Computed values

ordered SnMo0.5W0.5O4 (space group Imm2), m/n superlattice, m = 1, n = 1 by r2SCAN => net magnetic moment 0.33 μB/atom